rev-vdW-DF2//r2SCAN+rVV10 gives the reaction CH4(g) + H* → CH3* + H2(g) (exchange with a surface group; the two bonds swap partners) at a surface Si atom at a step's edge on H-saturated 4H-SiC(000-1) with single-bilayer steps (lateral cell area of 2.62 nm²) (remark: not checked against measurements) a transition-state energy relative to the adsorbed state of 3.48 eV, a transition-state energy relative to the separated reactants of 3.33 eV, a barrier for the back reaction of the adsorbed products of 3.04 eV and a maximum uphill energy along the full pathway through desorption, from any state to any later one of 3.48 eV.
HSE06-D3(BJ)//r2SCAN+rVV10 with a CCSD(T) cluster correction predicts that the etch step (*N)2(*NH)GeF + HF(g) → (*N)2GeF2···*NH2 (HF adding across the Ge-N back bond (to *NH); Ge in place of the reacting Si atom) on (0001) face of beta-Si3N4 carrying 6.0 NH2 and 6.0 NH groups per square nanometer (1.50 nm² slab model) (remark: r2SCAN+rVV10 missed its lab check on barriers; a higher saddle may lie on the way) has an intrinsic activation barrier (referenced to the adsorbed reactants) of 1.30 eV, a transition-state energy relative to the separated reactants of 0.59 eV and a ΔE‡_rev of 0.47 eV.
r2SCAN+rVV10 gives the etch step *IrBr + *Br → IrBr2(g) (the Ir is an adatom, and takes Br from the terrace) on Ir(111) with 3.9 Br per nm² on its terrace (1.02 nm² cell) (remark: not checked against measurements) an activation energy barrier of 0.05 eV and an ETS − E_products(ads) of 0.15 eV.
r2SCAN+rVV10 gives the reaction O-H* + SiH3Me → O-SiH2Me* + H2 (SiH3Me = methylsilane) on methylated amorphous SiO2 with 2.8 × 10¹⁴ Si-CH3/cm² and 1.4 × 10¹⁴ OH/cm² (SiOCH model) (slab cell with a surface area of 1.45 nm²) (remark: this method missed its lab check on barriers; one patch of a glass that a learned potential made; the slab may have a lower form) a ΔE‡ (from the adsorbed state) of 1.60 eV and a transition-state energy relative to the separated reactants of 1.20 eV.
r2SCAN+rVV10 predicts that the etch step (*Si)2(*SiCl)Si• + CH2F2(g) → (*Si)2(*SiCl)SiF + CH2F(g) (the dangling bond taking F from CH2F2) on Cl-Si(100) surface (2×1, 1 Cl on each dimer atom) (1.18 nm² slab model) (remark: this method missed its lab check on barriers; semilocal DFT tends to lower or remove radicals' barriers) has an intrinsic activation barrier (referenced to the adsorbed reactants) of 0.71 eV, a transition-state energy relative to the separated reactants of 0.50 eV, a transition-state energy relative to the adsorbed products of 1.26 eV and a largest forward energy span between any two states of the reaction profile, including desorption of 0.71 eV.
rev-vdW-DF2//r2SCAN+rVV10 predicts that the reaction RuCp2 → Ru(C5H5)* + C5H5* (RuCp2 = bis(cyclopentadienyl)ruthenium) on wurtzite CoO(0001) with 5.7 bridging OH per nm² (a model of cobalt's native oxide) (1.40 nm² cell) (remark: r2SCAN+rVV10 missed its lab check on barriers; a lower path may exist; the saddle covers only part of the step; this method nearly closes the oxide's gap) has a ΔE‡ (from the adsorbed state) of 2.18 eV and a transition-state energy relative to the separated reactants of 1.62 eV.
r2SCAN+rVV10 gives the reaction H* + H* → H2(g) (recombinative desorption) at the two atoms of one dimer (Si-H and Ge-H) on otherwise clean pseudomorphic Si0.75Ge0.25(001)-2×1 on Si (−1.0% in-plane strain) (lateral cell area of 2.36 nm²) (remark: this method missed its lab check on barriers; a higher saddle may lie on the way; one random arrangement of the alloy; other bonds change too; the surface rearranged as it relaxed) a barrier height of 2.02 eV and a barrier for the back reaction of the adsorbed products of 0.49 eV.
r2SCAN+rVV10 predicts that the reaction [C4H9N]H* + Ru(EtCp)2 → [C4H9N]Ru(EtCp)* + EtCpH (Ru(EtCp)2 = bis(ethylcyclopentadienyl)ruthenium) at a full inhibitor layer of butylamine (bound by BuNH2 → C4H10N* + ½ H2; 5.6 per nm²) on clean TiN(100) (slab cell with a surface area of 1.78 nm²) (remark: not checked against measurements; a structure isn't fully relaxed; from a constrained structure, not a true saddle; its electronic state is in doubt) has a ΔE‡ (from the adsorbed state) of 7.30 eV.
HSE06-D3(BJ)//r2SCAN+rVV10 with a ωB97M-V cluster correction predicts that the reaction PH3(g) → PH2* + H* (dissociative adsorption) at the two atoms of one dimer (bare Ge and bare Ge) on otherwise H-covered Ge(001)-2×1 (2.56 nm² cell) (remark: r2SCAN+rVV10 missed its lab check on barriers) has a transition-state energy relative to the adsorbed state of 1.12 eV, a transition-state energy relative to the separated reactants of 0.14 eV and a backward reaction barrier of 1.93 eV.
rev-vdW-DF2//r2SCAN+rVV10 gives the reaction C6H15OSi* + H* → C6H16OSi at a full inhibitor layer of butyl(dimethylamino)dimethylsilane (bound by SiMe2(nBu)(NMe2) + H* → SiC6H15* + C2H7N; 2.5 per nm²) on amorphous HfO2 with 6.7 OH per nm² (1.19 nm² cell) (remark: r2SCAN+rVV10 missed its lab check on layers' densities and losses; crowded by its periodic images; one patch of a glass that a learned potential made) an activation energy Ea of 0.39 eV.
RPBE//r2SCAN+rVV10 predicts that the reaction SiH3(NiPr2) → SiH3* + NiPr2* (dissociative adsorption) on adsorbate-free Ru(0001) (lateral cell area of 1.01 nm²) (remark: r2SCAN+rVV10 missed its lab check on barriers; a barrierless path may exist; a higher saddle may lie on the way; a lower path may exist; other bonds change too) has a ΔE‡ (from the start of the path) of 1.03 eV, a transition-state energy relative to the separated reactants of -0.15 eV and a backward reaction barrier of 0.38 eV.
RPBE//r2SCAN+rVV10 gives the reaction SiH3* + H* → SiH4(g) (recombinative desorption) at an adatom and the nearest rest atom (N-SiH3 and Ga-H) on otherwise H-covered GaN(0001)-2×2 with N adatoms (1.05 nm² cell) (remark: r2SCAN+rVV10 missed its lab check on barriers) a barrier height of 2.77 eV, a barrier for the back reaction of the adsorbed products of 0.02 eV and a maximum uphill energy along the full pathway through desorption, from any state to any later one of 2.77 eV.
r2SCAN+rVV10 predicts that the reaction MoO2Cl2 → MoO2Cl* + Cl* (dissociative adsorption) on bare Al(111) (1.10 nm² cell) (remark: this method missed its lab check on barriers; a lower path may exist; no saddle was found) has a ΔE‡ (from the start of the path) of 0.00 eV.
RPBE//r2SCAN+rVV10 predicts that the reaction Si3H8(g) + H* → SiH3* + Si2H6(g) (exchange with a surface group; the molecule's Si atom gives one of its own H atoms to the leaving group, and takes the surface's) at a surface Si atom on H-covered Si(001)-2×1, with one Ge atom just under the site (2.36 nm² cell) (remark: not checked against measurements; a higher saddle may lie on the way; a lower path may exist) has a transition-state energy relative to the adsorbed state of 1.56 eV, a transition-state energy relative to the separated reactants of 2.00 eV, a barrier for the back reaction of the adsorbed products of 1.75 eV and a maximum uphill energy along the full pathway through desorption, from any state to any later one of 2.00 eV.
rev-vdW-DF2//r2SCAN+rVV10 gives the reaction RuO4 → RuO4* (between the inhibitors) at a full inhibitor layer of butylphosphonic acid (bound by BuPO3H2 → PC4H10O3* + ½ H2; 5.4 per nm²), less one molecule per cell, on bare Cu(111) (1.48 nm² cell) (remark: not checked against measurements; the adsorbed precursor is ionized, so this holds only at about one per cell; the inhibitors move aside, over an unknown barrier; the reference layer relaxed to a lower form; the top may be a constrained point on the way into the layer) a ΔE‡ (from the adsorbed state) of 0.86 eV.
ωB97M-V//r2SCAN+rVV10 gives the reaction O-H* + O-MoO2Cl* → (O)2MoO2* + HCl (later ligand exchange; following O-H* + MoO2Cl2 → O-MoO2Cl* + HCl; the grafted Mo is bonded to one O and one OH of the surface) on amorphous InGaZnO4 surface with an OH density of 6.9 nm⁻² (lateral cell area of 1.16 nm²) (remark: r2SCAN+rVV10 missed its lab check on barriers; one patch of a glass that a learned potential made) a barrier height of 0.76 eV, a barrier for the back reaction of the adsorbed products of 0.19 eV and a maximum uphill energy along the full pathway through desorption, from any state to any later one of 0.99 eV.
r2SCAN+rVV10 predicts that the reaction O-H* + ZrCp(NMe2)3 → O-Zr(C5H5)(NMe2)2* + HNMe2 (first ligand exchange) on hydroxylated (001) surface of monoclinic ZrO2, bearing 7.5 bridging OH groups per square nanometre (lateral cell area of 1.07 nm²) (remark: this method missed its lab check on barriers) has a transition-state energy relative to the adsorbed state of 0.11 eV, a transition-state energy relative to the separated reactants of -1.27 eV and a barrier for the back reaction of the adsorbed products of 0.21 eV.
r2SCAN+rVV10 predicts that the reaction Ru(dmpd)2 → C14H21Ru* + H* (by C-H scission; Ru(dmpd)2 = bis(2,4-dimethylpentadienyl)ruthenium) on clean tungsten (110) surface (slab cell with a surface area of 1.13 nm²) (remark: this method missed its lab check on barriers; crowded by its periodic images; the adsorbed molecule has a nearly broken bond) has a ΔE‡ (from the adsorbed state) of 0.41 eV.
r2SCAN+rVV10 gives the etch step *Ti + *OH + HBr(g) → *Ti-Br + H2O(g) (HBr turning OH into H2O; once the site has reacted with 1 HBr) on bare rutile-phase TiO2(110) slab (A = 1.15 nm² per surface cell) (remark: not checked against measurements; no saddle was found; sensitive to the slab's thickness) a ΔE‡ relative to the initial state of 0.00 eV.
HSE06-D3(BJ)//r2SCAN+rVV10 gives the reaction SiH2Cl2(g) → SiH2Cl* + Cl* (dissociative adsorption) at the two atoms of one dimer (bare Si and bare Si) on Si(001) 2×1 surface, H-terminated away from the reaction site, with one Sb atom in the nearest top-layer site of the same kind not bonded to the reaction site (H-free Sb, 2.36 nm² cell) (remark: r2SCAN+rVV10 missed its lab check on barriers) a transition-state energy relative to the adsorbed state of 0.01 eV, a transition-state energy relative to the separated reactants of -0.55 eV, a backward reaction barrier of 2.06 eV and an overall energy barrier (largest rise from any state to a later one) of 0.01 eV.
rev-vdW-DF2 on r2SCAN+rVV10 geometries predicts that the reaction Mg-O + H2O → Mg-OH + H-O of one molecule with one Mg-O bond in non-crystalline MgSiO3 (at one 3.04 Å bond picked as typical, with the attacked Mg bonded to 5 O, and the leaving O to 2 Si at angles of 77° and 149° to the bond) (remark: barely checked against measurements; a learned potential made the glass; other bonds change too; probably about 0.2 eV too low, to judge by coupled cluster on molecules; the search is unsure in glasses with a metal; includes the molecule's move from another atom, where it may react more easily; the attacked bond doesn't fully break) has an activation energy relative to the molecule's lowest-energy state next to the bond of 1.63 eV.
r2SCAN+rVV10 gives the reaction Si-C + H2 → Si-H + H-C of one molecule with one Si-C bond in amorphous Si40O40N18C10H14 cell representing SiOCN with 11 at.% H (bond with min. ETS among those tested) (remark: barely checked against measurements; the glass is a bond-switching model; probably about 0.2 eV too low, to judge by coupled cluster on molecules) an activation energy relative to the molecule's lowest-energy state next to the bond of 1.80 eV.
HSE06-D3(BJ)//r2SCAN+rVV10 gives the reaction C5H7O2* + H* → Hacac at a full inhibitor layer of acetylacetone (enol) (bound by Hacac + OH* → C5H7O2* + H2O; 3.1 per nm²) on amorphous Ta2O5 surface with an OH density of 4.7 nm⁻² (slab cell with a surface area of 1.27 nm²) (remark: r2SCAN+rVV10 missed its lab check on layers' densities and losses; a higher saddle may lie on the way; one patch of a glass that a learned potential made; other bonds change too; the slab has a lower form) an activation energy Ea of 1.16 eV.
r2SCAN+rVV10 predicts that the reaction O-H* + SiH(NMe2)3 → O-SiH(NMe2)2* + HNMe2 (first ligand exchange) on hydroxylated (0001) surface of α-Al2O3 with a bridging OH density of 15.3 nm⁻² (lateral cell area of 1.37 nm²) (remark: this method missed its lab check on barriers; a more strongly bound state lies off this path) has a transition-state energy relative to the adsorbed state of 1.40 eV and a maximum uphill energy along the full pathway through desorption, from any state to any later one of 1.40 eV.
RPBE//r2SCAN+rVV10 predicts that the reaction Hf(NMe2)4 → Hf(NMe2)3* + NMe2* (dissociative adsorption) on bare hexagonal La2O3(0001) (lateral cell area of 1.20 nm²) (remark: r2SCAN+rVV10 missed its lab check on barriers; the saddle may be that of another motion) has a transition-state energy relative to the adsorbed state of 0.56 eV, a transition-state energy relative to the separated reactants of 1.06 eV, a backward reaction barrier of 0.11 eV and an overall energy barrier (largest rise from any state to a later one) of 1.06 eV.
rev-vdW-DF2//r2SCAN+rVV10 predicts that the reaction aniline → NHPh* + H* (by N-H scission) on native oxide of tungsten, modeled as amorphous WO3 with 4.1 OH per nm² (slab cell with a surface area of 1.46 nm²) (remark: r2SCAN+rVV10 missed its lab check on barriers; one patch of a glass that a learned potential made) has a ΔE‡ (from the adsorbed state) of 1.62 eV and a transition-state energy relative to the separated reactants of 0.64 eV.
rev-vdW-DF2//r2SCAN+rVV10 gives the reaction Mo(MeCp)(CO)2(NO) → Mo(MeCp)(CO)2* + NO* (Mo(MeCp)(CO)2(NO) = dicarbonyl(methylcyclopentadienyl)(nitrosyl)molybdenum) on clean molybdenum (110) surface (slab cell with a surface area of 1.12 nm²) (remark: r2SCAN+rVV10 missed its lab check on barriers; the adsorbed molecule has a nearly broken bond) a ΔE‡ (from the adsorbed state) of 1.71 eV.
rev-vdW-DF2//r2SCAN+rVV10 gives the reaction In (adatom) + Al (top layer) → In (top layer) + Al (adatom) (an adatom's exchange into the top layer) on bare AlN(11-20) surface (lateral cell area of 1.07 nm²) (remark: not checked against measurements) an activation barrier from an intermediate of 3.20 eV and an Ea,rev (from an intermediate) of 0.31 eV.
HSE06-D3(BJ)//r2SCAN+rVV10 gives the reaction SiH2Cl* → SiH2* + Cl* (decomposition of an adsorbed fragment; the group's Cl moves to a surface Ge atom that is three or more bonds from its site, and its Si atom bonds to a surface Ge atom that is two bonds from its site) at the two atoms of one dimer (Ge-SiH2Cl and Sn-Cl) on (001)-(2×1) surface of Ge, clean away from the reaction site (lateral cell area of 2.56 nm²) (remark: r2SCAN+rVV10 missed its lab check on barriers; a higher saddle may lie on the way; a lower path may exist; a state with two lone dangling bonds may have a lower, spin-polarized form; other bonds change too) a barrier height of 1.40 eV and a backward reaction barrier of 0.77 eV.
r2SCAN+rVV10 gives the reaction Ta(NMe2)5 → C10H29N5Ta* + H* (by C-H scission; Ta(NMe2)5 = pentakis(dimethylamido)tantalum) on bare Co(0001) (0.84 nm² cell) (remark: this method missed its lab check on barriers; crowded by its periodic images) a ΔE‡ (from the adsorbed state) of 0.35 eV and a transition-state energy relative to the separated reactants of -1.06 eV.
ωB97M-V//r2SCAN+rVV10 gives the etch step *NH2 + *NH → *N + NH3(g) (NH3 forming from NH2 and a neighbouring NH; once the site has reacted with 3 HCl) on bare AlN(10-10) (0.93 nm² cell) (remark: not checked against measurements; the initial surface may have a lower form) an activation energy barrier of 3.34 eV and an ETS − E_products(ads) of 0.50 eV.